Calculated properties

crystal & case & method & remark & standard Gibbs energy change at 25 °C [kJ mol⁻¹] \\
\hline
aqueous conversion of [LaF(H2O)8]²⁺ (capped square antiprismatic, singlet) to [LaF(H2O)6]²⁺ (capped trigonal prismatic, singlet) & any H2O consumed or released counted as liquid water & LC-ωPBE-D3(BJ)/SMD//B3LYP-D4 with no outer waters & not checked against measurements & -16.0 \\
aqueous conversion of [NbO(O2)2(H2O)2]⁻ (roughly pentagonal bipyramidal, singlet, ligand bound by 4 O) to [Nb(O2)2(OH)2(H2O)]⁻ (pentagonal bipyramidal, singlet, ligand bound by 4 O) & balanced by liquid water; ligand, in any protonation state: peroxide & ωB97M-V/SMD//B3LYP-D4 with no outer waters & not checked against measurements & -7.8 \\
the aqueous conversion of [Al(C2H3O2)3(H2O)3] (octahedral, singlet, ligand bound by 3 carboxyl O) to [Al(C2H3O2)3(H2O)2] (octahedral, singlet, ligand bound by 4 carboxyl O) & balanced by liquid water; ligand, in any protonation state: acetate & ωB97M-V/SMD//B3LYP-D4 with no outer waters & not checked against measurements & 3.0 \\
aqueous conversion of [SnCl2(OH)]⁻ (trigonal pyramidal, singlet) to [SnCl2(OH)(H2O)]⁻ (seesaw, singlet) & any H2O consumed or released counted as liquid water & LC-ωPBE-D3(BJ)/SMD//B3LYP-D4 with no outer waters & not checked against measurements & 38.9 \\
aqueous conversion of [Zn(C2H6O7P2)(H2O)4] (octahedral, singlet, ligand bound by 2 phosphoryl O, protonated at alcohol O and phosphoryl O ×2) to [Zn(C2H6O7P2)(H2O)4] (trigonal bipyramidal, singlet, ligand bound by 1 phosphoryl O, protonated at alcohol O and phosphoryl O ×2) & ligand, in any protonation state: 1-hydroxyethane-1,1-diphosphonate & PBE0-D3(BJ)/SMD//B3LYP-D4 with no outer waters & not checked against measurements & 0.1 \\
aqueous conversion of [Sn(C3H4N2)(H2O)3]²⁺ (distorted seesaw, singlet, ligand bound by 1 ring N, protonated at ring N) to [Sn(C3H4N2)(H2O)2]²⁺ (trigonal pyramidal, singlet, ligand bound by 1 ring N, protonated at ring N) & balanced by liquid water; ligand, in any protonation state: pyrazole & ωB97M-V/SMD//B3LYP-D4 with no outer waters & not checked against measurements & 13.1 \\
aqueous conversion of [Cu(C2H3O2)2(H2O)3] (square pyramidal, doublet, ligand bound by 2 carboxyl O) to [Cu(C2H3O2)2(H2O)2] (square pyramidal, doublet, ligand bound by 3 carboxyl O) & balanced by liquid water; ligand, in any protonation state: acetate & ωB97M-V/SMD//B3LYP-D4 with no outer waters & not checked against measurements & -2.6 \\
aqueous conversion of [Cu(C2H7NO)(OH)(H2O)2]⁺ (square pyramidal, doublet, ligand bound by 1 alcohol OH and 1 amine N, protonated at coordinated alcohol O) to [Cu(C2H6NO)(H2O)2]⁺ (square planar, doublet, ligand bound by 1 alcohol O and 1 amine N) & balanced by liquid water; ligand, in any protonation state: ethanolamine & LC-ωPBE-D3(BJ)/SMD//B3LYP-D4 with no outer waters & not checked against measurements & -3.6 \\
aqueous conversion of [Ag(C3H4N2)(OH)] (linear, singlet, ligand bound by 1 ring N, protonated at ring N) to [Ag(C3H3N2)(H2O)] (linear, singlet, ligand bound by 1 ring N) & balanced by liquid water; ligand, in any protonation state: pyrazole & ωB97M-V/SMD//B3LYP-D4 with no outer waters & not checked against measurements & 5.9 \\
aqueous conversion of [In(C3H4N2)(H2O)5]³⁺ (octahedral, singlet, ligand bound by 1 ring N, protonated at ring N) to [In(C3H4N2)(H2O)6]³⁺ (pentagonal bipyramidal, singlet, ligand bound by 1 ring N, protonated at ring N) & balanced by liquid water; ligand, in any protonation state: imidazole & LC-ωPBE-D3(BJ)/SMD//B3LYP-D4 with no outer waters & not checked against measurements & 25.0 \\
aqueous conversion of [Y(OH)3(H2O)4] (capped octahedral, singlet) to [Y(OH)3(H2O)2] (trigonal bipyramidal, singlet) & any H2O consumed or released counted as liquid water & LC-ωPBE-D3(BJ)/SMD//B3LYP-D4 with no outer waters & not checked against measurements & -13.1 \\
the aqueous conversion of [Sn(C6H6O7)(OH)2(H2O)2] (distorted octahedral, singlet, ligand bound by 1 alcohol O and 1 carboxyl O, protonated at carboxyl O ×2) to [Sn(C6H5O7)(OH)(H2O)2] (octahedral, singlet, ligand bound by 1 alcohol O and 2 carboxyl O, protonated at carboxyl O) & balanced by liquid water; ligand, in any protonation state: citrate & ωB97M-V/SMD//B3LYP-D4 with no outer waters & not checked against measurements & 0.0 \\